[EAM (force field)] intermetallic CoPd2Ni2 (R3m): elastic modulus C44 = 46.78 GPa, highest Γ-point phonon frequency of the simulation cell = 272.6 cm⁻¹, ν (Hill average) = 0.348, polycrystalline P-wave velocity = 4.751 km/s, aggregate shear-wave velocity VS = 2.293 km/s, Debye temperature from elastic wave velocities = 327.9 K
[PET-OMat-S (machine-learned potential)] C2NbSi (P6_3mc): elastic modulus C44 = 53.93 GPa, highest Γ-point phonon frequency of the simulation cell = 697.3 cm⁻¹
[SevenNet-0 (machine-learned potential)] MnAlSi (P4/nmm): elastic modulus C44 = 8.33 GPa, highest Γ-point phonon frequency of the simulation cell = 362.2 cm⁻¹, ν (Hill average) = 0.419
[MACE-MPA-0 (machine-learned potential)] intermetallic FePdNi2 (P4/mmm): elastic modulus C44 = 123.5 GPa, ν (Hill average) = 0.291, polycrystalline P-wave velocity = 5.741 km/s, aggregate shear-wave velocity VS = 3.117 km/s, Debye temperature from elastic wave velocities = 446.3 K
[EAM (force field)] CoNiPtCu3 (P3m1), 1 + 1 superlattice: elastic modulus C44 = 45.03 GPa, highest Γ-point phonon frequency of the simulation cell = 295.3 cm⁻¹, ν (Hill average) = 0.343, polycrystalline P-wave velocity = 4.315 km/s, aggregate shear-wave velocity VS = 2.112 km/s, Debye temperature from elastic wave velocities = 309.2 K
[MEAM (force field)] intermetallic MnFe2Co (P-6m2): elastic modulus C44 = 42.19 GPa
[Stillinger-Weber (force field)] ZnCdHg2S2Te2 (P3m1), 1 + 1 superlattice: elastic modulus C44 = 20.63 GPa
[MACE-MPA-0 (machine-learned potential)] Mg2Co2N (P4/mmm) (remark: not the ground state): elastic modulus C44 = 52.28 GPa, highest Γ-point phonon frequency of the simulation cell = 776.9 cm⁻¹, ν (Hill average) = 0.318, polycrystalline P-wave velocity = 6.008 km/s, aggregate shear-wave velocity VS = 3.102 km/s, Debye temperature from elastic wave velocities = 440.5 K
[PET-OMat-S (machine-learned potential)] YRhAs (yttrium rhodium arsenide) (I4_1md): elastic modulus C44 = 33.78 GPa, highest Γ-point phonon frequency of the simulation cell = 263.0 cm⁻¹, ν (Hill average) = 0.389, polycrystalline P-wave velocity = 4.493 km/s, aggregate shear-wave velocity VS = 1.913 km/s, Debye temperature from elastic wave velocities = 236.2 K
[PET-OMat-S (machine-learned potential)] GeHf2S2Si (P-4m2): elastic modulus C44 = 77.74 GPa, highest Γ-point phonon frequency of the simulation cell = 316.1 cm⁻¹
[DFT (PBEsol)] Na2Ag2TeSe (P4/nmm), 2 + 2 superlattice: elastic modulus C44 = 13.25 GPa
[rev-vdW-DF2] WMoSe4 (tungsten molybdenum selenide) (P-6m2): elastic modulus C44 = 14.07 GPa, ν (Hill average) = 0.215
[Stillinger-Weber (force field)] Cd3HgSSeTe2 (P3m1), superlattice period 1 + 1: elastic modulus C44 = 21.56 GPa, highest Γ-point phonon frequency of the simulation cell = 343.6 cm⁻¹, ν (Hill average) = 0.293, polycrystalline P-wave velocity = 3.532 km/s, aggregate shear-wave velocity VS = 1.911 km/s, Debye temperature from elastic wave velocities = 204.6 K
[EAM (force field)] CoPdNi (P3m1): elastic modulus C44 = 49.05 GPa, highest Γ-point phonon frequency of the simulation cell = 263.0 cm⁻¹
[PET-MAD-S 1.6 (machine-learned potential)] Cd2GeN4Si (P3m1), superlattice period 1 + 1: elastic modulus C44 = 45.59 GPa
[MACE-MPA-0 (machine-learned potential)] Cu2AlInO4 (copper aluminum indium oxide) (P3m1), superlattice period 1 + 1: elastic modulus C44 = 3.52 GPa
[PET-OMat-S (machine-learned potential)] intermetallic MnFeCo (I4mm): elastic modulus C44 = 124.7 GPa, highest Γ-point phonon frequency of the simulation cell = 258.4 cm⁻¹
[PET-OMat-S (machine-learned potential)] intermetallic Co2NiIrAl4 (P4/mmm), superlattice period 1 + 1: elastic modulus C44 = 125.8 GPa, ν (Hill average) = 0.320, polycrystalline P-wave velocity = 5.893 km/s, aggregate shear-wave velocity VS = 3.029 km/s, Debye temperature from elastic wave velocities = 437.0 K
[GFN1-xTB (tight binding)] Al4AsP2Sb (I-4): elastic modulus C44 = 43.74 GPa, highest Γ-point phonon frequency of the simulation cell = 415.4 cm⁻¹, ν (Hill average) = 0.307, Vickers hardness (empirical model) = 4.751 GPa, polycrystalline P-wave velocity = 5.734 km/s, aggregate shear-wave velocity VS = 3.024 km/s
[DFT (PBEsol)] Rb2Au6P2IBr (P3m1), 1 + 1 superlattice: elastic modulus C44 = 9.93 GPa
[SevenNet-l3i5 (machine-learned potential)] HgSeTeZn (R3m): elastic modulus C44 = 12.72 GPa, highest Γ-point phonon frequency of the simulation cell = 161.3 cm⁻¹
[PET-OMat-S (machine-learned potential)] HfCrN2 (hafnium chromium nitride) (P-3m1): elastic modulus C44 = 116.7 GPa, highest Γ-point phonon frequency of the simulation cell = 515.9 cm⁻¹, ν (Hill average) = 0.267, polycrystalline P-wave velocity = 6.205 km/s, aggregate shear-wave velocity VS = 3.497 km/s, Debye temperature from elastic wave velocities = 525.9 K
[PET-OMat-S (machine-learned potential)] HfVCN (P4/mmm): elastic modulus C44 = 162.6 GPa, highest Γ-point phonon frequency of the simulation cell = 634.4 cm⁻¹, ν (Hill average) = 0.217, polycrystalline P-wave velocity = 7.048 km/s, aggregate shear-wave velocity VS = 4.236 km/s, Debye temperature from elastic wave velocities = 631.5 K
[MACE-MPA-0 (machine-learned potential)] SSe2TeZn4 (I-42m): elastic modulus C44 = 37.23 GPa
[PET-MAD-S 1.6+D3(BJ) (machine-learned potential)] CdHgZn2S4 (cadmium mercury zinc sulfide) (P3m1), superlattice period 1 + 1: elastic modulus C44 = 16.49 GPa
[PET-MAD-S 1.6 (machine-learned potential)] ClLiNTa (P-6m2): elastic modulus C44 = 10.68 GPa, highest Γ-point phonon frequency of the simulation cell = 627.4 cm⁻¹
[MACE-MPA-0 (machine-learned potential)] AsCdMg2P (P-4m2), superlattice period 2 + 2: elastic modulus C44 = 26.49 GPa
[EAM (force field)] intermetallic Fe4CoCuNi2 (P4/mmm), superlattice period 1 + 1: elastic modulus C44 = 91.54 GPa
[MACE-MPA-0 (machine-learned potential)] intermetallic WRu2Co (P-6m2): elastic modulus C44 = 94.03 GPa, highest Γ-point phonon frequency of the simulation cell = 200.3 cm⁻¹
[rigid-ion Morse (force field)] Mg2O6SiSn (R3): elastic modulus C44 = 90.46 GPa, highest Γ-point phonon frequency of the simulation cell = 865.6 cm⁻¹, ν (Hill average) = 0.304, polycrystalline P-wave velocity = 8.325 km/s, aggregate shear-wave velocity VS = 4.419 km/s, Debye temperature from elastic wave velocities = 681.8 K
[MACE-MPA-0 (machine-learned potential)] Sc2AlGaO6 (scandium aluminum gallium oxide) (R3): elastic modulus C44 = 83.15 GPa, highest Γ-point phonon frequency of the simulation cell = 654.9 cm⁻¹, ν (Hill average) = 0.286, polycrystalline P-wave velocity = 8.075 km/s, aggregate shear-wave velocity VS = 4.423 km/s, Debye temperature from elastic wave velocities = 670.4 K
[MEAM (force field)] intermetallic Ni4Co (I4/m): elastic modulus C44 = 127.2 GPa, highest Γ-point phonon frequency of the simulation cell = 307.0 cm⁻¹, ν (Hill average) = 0.294, polycrystalline P-wave velocity = 5.977 km/s, aggregate shear-wave velocity VS = 3.227 km/s, Debye temperature from elastic wave velocities = 482.5 K